DFT results

Formula	Symmetry	System	Functional	Remark	Result
La₂Mg₂NSb₂	I4/mmm, No. 139	neutral point defect Laᵢ, 35-atom cell, from the pure elements	PBEsol	-	E_f 3.3 eV
α-tin	-	point defect Li_Sn, 1 in 32	r2SCAN	doubtful	energy of substitution 1.3 eV
CuTi₅(100) surface	Cmmm, No. 65	8.0 Å film	optB88-vdW	doubtful: it includes the strain energy of another functional's geometry	surface energy 1.9 J/m2
Fe₂O₆SrZr(010) surface	Pmn2₁, No. 31	11.0 Å film	PBEsol	not the ground state	⟨d_NN⟩ 1.984 angstrom; vertical distance between the film's topmost and bottommost nuclei 9.765 angstrom; separation of the closest pair of atoms 1.860 angstrom
wurtzite aluminum arsenide	-	-	LDA	-	hole effective mass (harmonic mean over directions) 0.284 m₀
Ga2AlAs3	P31m	-	r²SCAN+rVV10	-	cell volume per atom 23 A^3/atom
AuPd₂Y₂(100) surface	P4/mbm, No. 127	14.8 Å film	rMS-RPBEl	doubtful: it includes the strain energy of another functional's geometry	surface energy 1.1 J/m2
Mg₂MnNi₃(101̄0) surface	P6₃/mmc, No. 194	8.4 Å film	HISS	-	calculated band gap 0.0 eV